Within DFT-PBE, a rhombohedral B2 Ta1 Zr1(10-10) slab (space group R-3m) (t_film = 5.8 Å) is found to have a surface energy of 2.65 J m⁻².

A (110) slab of Sn (t ≈ 12 Å, outermost Sn atoms replaced with Ge) was studied in DFT-PBEsol, where its electronic density of states near the Fermi level (within about 0.2 eV) equals 0.677 states/eV per atom.

orthorhombic Pd1 S1 Se1 (space group Pca21) was studied in vdW-DF-C09 (remark: doubtful: it includes the strain energy of another functional's geometry), where its ΔEf equals -0.32 eV/atom.

Within DFT-PBE, nickeline (NiAs) (remark: doubtful) is found to have an average Fermi velocity of 5.245 10⁵ m/s.

Within DFT-PBEsol, a neutral H vacancy in Ca2NH (space group P-3m1) (36-atom cell) is found to have a total spin magnetic moment of the cell of 1 μB and a maximum local spin moment of 0.029 μB.

Neutral aluminum on the scandium site (Al_Sc) in rhombohedral Al1 Ga1 In1 O6 Sc1 (space group R3) (40-atom cell, chemical potentials of the pure elements) was studied in PET-MAD-S 1.6 (machine-learned potential), where its energy of formation equals 1.78 eV.

A (001) slab of Fe (t ≈ 7 Å, outermost Fe atoms replaced with Co) was studied in DFT-PBE, where its average distance from each atom to its closest neighbor equals 2.409 Å, its thickness t measured between outermost atomic centres equals 5.531 Å and its nearest-neighbor distance between a substituted site and the rest of the film equals 2.388 Å.

Within SevenNet-l3i5 (machine-learned potential), the (001) surface of rock-salt HfN (space group Fm-3m) (11.3 Å film) is found to have a surface energy of 1.46 J m⁻².

A sheet of BiSbTe3 (space group P2/m) (2 layers) was studied in optB88-vdW, where its EA equals 4.58 eV.

An ultrathin sheet of trigonal Hf1 S1 Se1 (space group P-3m1) (3 layers thick) was studied in DFT (LDA), where its cleavage energy Ecl equals 0.21 J m⁻².

Within hybrid DFT (HSE06), delafossite LaCuO2 (space group R-3m) is found to have a calculated direct band gap of 4.176 eV.

Within DFT-PBE, a substitutional fluorine impurity at the oxygen site (F_O) in cuprite (Cu2O) (1-in-8 replacement) (remark: doubtful) is found to have a total spin magnetic moment of the cell of 0.087 μB and a maximum local spin moment of 0.003 μB.

Within DFT-PBE, a rhombohedral Al1 O4 Sc1 Zn1(11-20) slab (space group R3m) (t_film = 4.8 Å) is found to have an EA of 2.61 eV.

In6AlGaP8 (space group P1) was studied in PET-MAD-S 1.6 (machine-learned potential), where its vL (polycrystal) equals 5.067 km/s, its S-wave velocity of the polycrystalline material equals 2.781 km/s and its elastic Debye temperature θD equals 318.6 K.

Within DFT (r2SCAN), a neutral vacancy on the oxygen sublattice (V_O) (next to 1 Al and 2 Sc) in monoclinic Al3 O6 Sc1 (space group Cm) (30-atom cell, chemical potentials of the pure elements) is found to have an energy of formation of 6.90 eV.

As measured, bulk PbF2 (cubic, Fm-3m) has a band gap of 5.0 eV. a cotunnite PbF2(001) slab (t_film = 3.9 Å) was studied in DFT-PBE, where its calculated direct band gap equals 4.466 eV.

rhombohedral As2 Ga1 In4 Sb3 (space group R3m) was studied in DFT-PBE, where its ΔEf equals -0.13 eV/atom.

Within WC, a tetragonal Co1 Li1 O4 P1(100) slab (space group I-4) (t_film = 9.5 Å) (remark: doubtful: it includes the strain energy of another functional's geometry) is found to have a surface energy of 0.78 J m⁻².

Within r2SCAN+rVV10, an ultrathin sheet of monoclinic Bi4 Sb2 Te9 (space group C2/m) (1L) (remark: doubtful: it includes the strain energy of another functional's geometry) is found to have a ΔEf of -0.16 eV/atom.

A substitutional aluminum impurity at the silicon site (Al_Si) (site 8 of 8) in monoclinic Hf3 Si8 Ta1 Ti4 (space group Pm) (12.5% Al doping) was studied in DFT-PBEsol, where its lattice parameter a equals 5.107 Å, its lattice parameter b equals 3.675 Å, its c-axis length equals 13.53 Å, its average distance from the impurity site to the 9 nearest atoms equals 2.638 Å and its change in average atomic volume equals 1.518 %.

Within WC, a (0001) slab of Cd1 Mg3 (t ≈ 10 Å, outermost Cd atoms replaced with Pd) (remark: doubtful) is found to have an electronic density of states near the Fermi level (within about 0.2 eV) of 0.484 states/eV per atom.

Experimentally, TiO2 (rutile, P42/mnm) has a mean surface energy of 2.2 J/m² (surface enthalpy). a rutile TiO2(100) slab (space group P42/mnm) (t_film = 13.9 Å) was studied in DFT-PBE, where its surface energy equals 0.59 J m⁻².

an orthorhombic Hf1 O4 Sn1(100) slab (space group Cmmm) (t_film = 13.4 Å) was studied in DFT (r2SCAN), where its surface energy equals 1.18 J m⁻².

Within DFT (r2SCAN), the (010) surface of TiMo (space group Cmmm) (18.4 Å film) (remark: doubtful: it includes the strain energy of another functional's geometry) is found to have a surface energy of 2.35 J m⁻².

A substitutional silicon impurity at the nitrogen site (Si_N) (site 2 of 2) in hexagonal B1 N1 (space group P-6m2) (1-in-18 replacement) was studied in DFT-PBEsol, where its total spin magnetic moment of the cell equals 1 μB and its maximum local spin moment equals 0.238 μB.

a tetragonal HfO2(100) slab (t_film = 10.8 Å) was studied in PW91 (remark: doubtful: it includes the strain energy of another functional's geometry), where its surface energy equals 1.07 J m⁻².

orthorhombic Mo2 Si6 W1 (space group C222) was studied in PET-OMAD-S (machine-learned potential), where its volume equals 13.2 Å³/atom.

tetragonal F6 Mg4 O1 (space group P42/nmc) was studied in SevenNet-0 (machine-learned potential), where its K0 equals 82 GPa.

Within PET-OMat-S (machine-learned potential), monoclinic Bi1 Ge2 S5 Sb1 (space group Cm) is found to have a volume of 25.2 Å³/atom.

a rhombohedral C3 Ge1 Sn4(11-20) slab (space group R3m) (t_film = 7.5 Å) was studied in PET-MAD-S 1.6 (machine-learned potential), where its surface energy equals 1.10 J m⁻².

Within DFT (r2SCAN), a trigonal Cd2 Hg1 S2 Te1(11-20) slab (space group P3m1) (t_film = 4.3 Å) is found to have an E_vac − E_VBM of 5.81 eV.

Within hybrid DFT (HSE06), a neutral hydrogen interstitial (H_i) in orthorhombic Al2 As2 In1 Sb1 (space group Imm2) (30-atom simulation cell) (remark: doubtful) is found to have a total spin magnetic moment of the cell of 1 μB.